DFT results

r²SCAN+rVV10 gives Mo(CO)6 adsorbed on a full inhibitor layer of isopropanol (bound by iPrOH + OH* → C3H7O* + H2O; 3.6 per nm²) on amorphous Al₂O₃ surface bearing 7.2 OH groups per nm² (surface cell area 1.11 nm²) (remark: not checked against measurements; one patch of a glass that a learned potential made; the slab has a lower form) a molecular E_ads, negative for exothermic adsorption of -0.50 eV. B2GP-PLYP-D3(BJ)//ωB97X-D3(BJ) predicts that the gas-phase dissociative ionization e⁻ + Sc(SH) → Sc + SH⁺ + 2 e⁻ (remark: not checked against measurements; a ground state's spin is unsure) has a minimum energy thermochemically required for the reaction at 0 K of 13.45 eV. HSE06//r²SCAN+rVV10 gives OH-terminated MgO(111) (initial bridging hydroxyl density 13.1 nm⁻²) with 9.8 OH/nm² exchanged for Cl (0.92 nm² supercell) (remark: a rebuilt layer, which a real surface needn't reach; this coverage is unstable against its neighbours, or a lower structure was missed) a VBM of the upper half of the slab vs. vacuum of -8.24 eV. LC-ωPBE-D3(BJ)/SMD//B3LYP-D4 predicts that the combined attack of H₃PO₄(aq) and H₃O⁺(aq) that cleaves the Si–N bond in silicon nitride modeled as the cluster Si(OH)₃-NHSiH₃ (with 3 extra water molecules treated explicitly, 1 mol L⁻¹ preassembled etchant, via an associative pathway) (remark: this method missed its lab check) has a ΔG(separated reactants → reactant complex) at 25 °C of 5.5 kJ/mol, a Gibbs free energy change at 25 °C from the separated reactants to transition state 1 (Si-O bond-forming step) of 31.0 kJ/mol, a G_rel of the intermediate (adduct, 25 °C, separated reactants as reference) of -8.1 kJ/mol, a free energy of the second transition state (Si–N bond breaking) relative to the isolated reactants at 25 °C of 10.8 kJ/mol and a relative Gibbs energy of the post-reaction complex (25 °C, separated reactants as zero) of -54.0 kJ/mol. HSE06 ΔSCF on r²SCAN+rVV10 geometries gives an Al atom (bonded to 3 I) of gaseous aluminium triiodide (AlI3) (isolated molecule) (remark: its lab check passed, but lacked some of these elements; its calibration, in a metal, may not carry over) an Al 2p3/2 binding energy (referenced to the vacuum level, calibrated to one measured line) of 81.73 eV. GGA-PBEsol gives a Zr_Mo center in Mo (remark: this method missed its lab check) an Ω_rel of 4.4 Å3, a dE_f/dε for biaxial strain in the (110) plane, tension positive of -84 meV/% and a dE_f/dε (uniaxial stress ∥ [100], tensile ε > 0) of -38 meV/%. ωB97X-D3(BJ) gives gaseous Ir(O)H2⁺ (triplet, cation of: dihydridooxoiridium) a ZPE correction of 0.499 eV. LDA predicts that monoclinic HfO₂ (P21/c) alloyed with Si at 3.12% of the metal sites (no applied stress, one SQS realization with cell contents Hf₃₁SiO₆₄) has a ⟨ε^S⟩, static relative permittivity of 17.7, a smallest principal component of the clamped static dielectric tensor of 14.7, a middle principal static relative permittivity at fixed strain of 18.1 and a largest principal low-frequency dielectric constant, clamped (fixed strain) of 20.4. HSE06 ΔSCF on r²SCAN+rVV10 geometries gives a Cl atom (in Cl3Hf; bonded to Hf, and to Si of the surface; one of 3 alike) of the adsorbed product of the step HfCl4 → HfCl3* + Cl* on clean β-Si₃N₄(0001) slab (θ = 0.67 nm⁻²) (remark: its lab check passed, but had no case like this; the surface is metastable, as it has a lower form; the product may have lower forms) an E_B(Cl 2p3/2) (adsorbate-free surface E_vac = 0, calibrated to one experimental line) of 206.02 eV. rev-vdW-DF2 predicts that the reaction NbCl5* + SiH3* → NbCl4* + SiH3Cl* on Si-terminated NbSi2(10-12) (remark: this method puts whole depositions too far uphill) has a reaction energy with each species adsorbed separately of -0.05 eV. rev-vdW-DF2 gives Ti in place of one Cu atom 5.4 Å below the Cu(100) surface a Ti height above the topmost atoms of the clean surface of -5.31 angstrom, a Ti off-centering distance of 0.05 angstrom, a shortest Ti–Cu distance of 2.57 angstrom, a Bader charge of the titanium atom of 1.22 e and a maximum displacement of the host atoms of 0.14 angstrom. harmonic transition-state theory on r²SCAN+rVV10//rev-vdW-DF2 predicts that the reaction Ir(acac)* → Ir(CH3C(O)CHC(CH2)O)* + H* on Si-terminated IrSi(011) (axes b < a < c) (acac: acetylacetonate) (remark: the same calculation in rev-vdW-DF2 missed its lab check on barriers) has a base-10 logarithm of the forward reaction rate constant in s⁻¹ at 200 °C of 5.8, a base-10 logarithm of the forward reaction rate constant in s⁻¹ at 300 °C of 6.9, a base-10 logarithm of the forward reaction rate constant in s⁻¹ at 400 °C of 7.7 and a log10 of the reverse reaction rate per site in s⁻¹ at unit coverages and 300 °C of 4.9. LAK on r²SCAN geometries predicts that an In atom (bonded to 5 O at 2.08 to 2.23 Å) (the lower in coupling of 2 such) in amorphous-phase In₂O₃ (no defects, quench #2) (remark: such values missed their lab check, which had only other elements; a learned potential made the glass) has a ¹¹⁵In nuclear quadrupole coupling constant (C_Q) of -204 MHz. ωB97M-V//ωB97X-D3(BJ) gives the gas-phase dissociation Te(vinyl)Cl → Te(vinyl) + Cl (remark: not checked against measurements) a BDE at 0 K of 2.57 eV. r²SCAN on r²SCAN+rVV10 geometries gives intact adsorbed AlMe3 on amorphous SiO2 with 4.1 Si-CH3 per nm² (coverage 0.69 per nm²) (remark: one small patch, and a learned potential made the glass; at best metastable, as a reacted form is lower) an E_vac(with adsorbate) − E_vac(without adsorbate) of 0.61 eV. r²SCAN gives an O atom (bonded to 1 In and 2 Ga; 3.97 Å from the defect) (the lower in shift of 2 such) at interstitial H (charge +1; as a hydroxyl; nearest metals Zn at 2.3 Å, Zn at 2.4 Å, In at 2.5 Å, Ga at 2.7 Å and Ga at 3.4 Å) in low-density amorphous structure of InGaZnO₄ at 5.53 grams per cubic centimetre (remark: not checked against measurements; a learned potential made the glass; without the cell's charged background, about 0.2 eV higher per unit of positive charge; with the core hole its sign may differ) an initial-state O 1s core-level binding energy shift relative to the O average in the defect-free film of -0.11 eV and an O 1s binding energy shift in the initial-state approximation, relative to the same atom without the defect of -0.02 eV. ωB97M-V without VV10//ωB97X-D3(BJ) gives gaseous SiCl3(NHtBu) (name: (tert-butylamino)trichlorosilane) a magnitude of the dipole moment of 2.87 D. r²SCAN gives O at an interstitial site in amorphous Ga-Zn oxide (Ga:Zn = 1:1 at. ratio) (charge -2, as an oxide ion, with O bonded to Zn at 1.96 Å, Zn at 2.03 Å, Zn at 2.05 Å, Ga at 2.17 Å) (remark: a learned potential made the glass) a highest harmonic vibrational frequency of the defect atoms (host fixed) of 548 cm^-1 and an atoms-in-molecules (AIM) charge on that oxygen atom of -1.29 e. GGA-PBEsol gives La-doped rocksalt Al₀.₇₅Sc₀.₂₅N with 4.17% of the cation sites substituted (no applied stress, one SQS realization with cell contents Al₃₄Sc₁₂La₂N₄₈) (remark: the same calculation in r2SCAN+rVV10 missed its lab check) an energy relative to the wurtzite phase of 188.8 meV per formula unit. GGA-PBEsol gives rock-salt SrO (Fm-3m) (remark: this method missed its lab check) a static ε_r (at 0 K) of 20. B3LYP-D4/C-PCM with 12 explicit outer waters predicts that [In(H₃SiO₄)(H₂O)₅]²⁺(aq) (octahedral, singlet, ligand bound by 1 O, protonated at O ×3; ligand, in any protonation state: silicate) has a mean length of the bonds between In and ligand O of 2.089 angstrom, an average In–OH₂ bond length of 2.225 angstrom, a H-bond count with outer waters (solute as donor) of 11 and a number of hydrogen bonds accepted from outer-sphere water molecules of 3. r²SCAN+rVV10//rev-vdW-DF2 gives CH₃CH₂OH* → CH₂CH₂OH* + H* on Ni(111) (remark: not checked against measurements) a reaction energy with each species adsorbed separately of 0.10 eV. a collision-limit estimate on PBE0-D3(BJ) gives the gas-phase reaction TaCl2(OiPr)3 → TaCl2(OiPr)2 + OiPr (remark: not checked against measurements) an upper-limit estimate of log10(k_∞ / s⁻¹) at T = 200 °C of -25.1, an upper-limit estimate of log10(k_∞ / s⁻¹) at T = 300 °C of -17.1 and an upper-limit estimate of log10(k_∞ / s⁻¹) at T = 400 °C of -11.4. scalar-relativistic Hartree-Fock gives a neutral Tc atom interacting with a neutral Lu atom in vacuum (energies in the center-of-mass system, collision at zero impact parameter, lowest state found) (remark: not checked against measurements) a minimum internuclear distance at a collision energy of 3 eV of 1.971 angstrom, a minimum internuclear distance at a collision energy of 10 eV of 1.674 angstrom, a minimum internuclear distance at a collision energy of 30 eV of 1.418 angstrom, a minimum internuclear distance at a collision energy of 100 eV of 1.154 angstrom, a minimum internuclear distance at a collision energy of 300 eV of 0.931 angstrom and a minimum internuclear distance at a collision energy of 1000 eV of 0.702 angstrom. scalar-relativistic ωB97M-V gives a neutral Cl atom interacting with a neutral Rh atom in vacuum (lowest-lying state found, measured from the free-atom dissociation limit) (remark: not checked against measurements) an interatomic potential at 2 Å of -3.208 eV. HISS predicts that the self-trapped-hole peroxide state (q = +2) in a-In-Ga-Zn-O with In:Ga:Zn = 2:1:2 (on atoms within a few Å of an O site at the top of the valence band, originally bonded to Zn at 1.91 Å, Zn at 1.95 Å, In at 2.04 Å, Zn at 2.22 Å) (remark: a learned potential made the glass; not checked against measurements, and a related check on crystals missed; one site in one model) has a (2+/0) CTL below the CBM of 2.27 eV and a (2+/0) CTL above the VBM of 1.05 eV. CCSD(T)//ωB97X-D3(BJ) gives the vapor-phase conversion of AlF₃ and SiH₂Cl₂ into AlHF₂ and SiHCl₂F by exchange of ligands (remark: not checked against measurements) an activation enthalpy at 298 K relative to the separated reactants on the singlet surface of 36.2 kJ/mol. PW6B95-D3(BJ)//ωB97X-D3(BJ) gives the gas-phase ligand exchange Mo(CH2CHCH2)Cp(CO)2 + SiH2Cl2 → MoCpCl(CO)2 + SiH2ClCH2CHCH2 (remark: not checked against measurements) a ΔH of reaction at 298 K of 106.3 kJ/mol. rev-vdW-DF2 gives the reaction Ti(CH3CH(CH3)OH)(CH3CH(CH3)O)2N* → Ti(CH3CH(CH3)O)2N* + CH3CH(CH3)OH* on N/Ti-terminated TiN(100) (remark: this method missed its lab check) an activation energy from the adsorbed reactant of 0.40 eV. one-shot HSE06 on r²SCAN+rVV10 orbitals and geometries gives a freestanding (010)-oriented HfO₂ thin film 2 cation layers thick, cut from the ferroelectric orthorhombic Pca2_1 phase (polar axis: c, adsorbates: none) (remark: this method missed its lab check; the k-mesh can miss a band edge) a mean bulk-based ionization potential (IP) of the top and bottom surfaces of 8.27 eV. B2GP-PLYP-D3(BJ)//ωB97X-D3(BJ) gives the gas-phase dissociative electron attachment e⁻ + MoOBr → MoO⁻ + Br (remark: not checked against measurements; a ground state's spin is unsure) a minimum energy thermochemically required for the reaction at 0 K of 3.15 eV. RPBE gives pseudomorphic ruthenium on vanadium (100) (remark: the same calculation in r2SCAN+rVV10 missed its lab check on wetting; the slab's magnetism may be an artefact) an energy per atom to add ML 1, referenced to strain-free bulk metal (negative if wetting) of -0.76 eV, a film growth energy per atom for monolayer 2, referenced to the relaxed bulk metal of 1.01 eV, a film growth energy per atom for monolayer 3, referenced to the relaxed bulk metal of 0.19 eV, an excess surface energy of the monolayer-covered substrate over the bare substrate, bulk-metal reference of -1.33 J/m², an average energy per atom to desorb the whole first monolayer as free atoms of 6.73 eV and a subsurface burial energy of the first monolayer, per atom (negative if burial is favored) of 0.05 eV.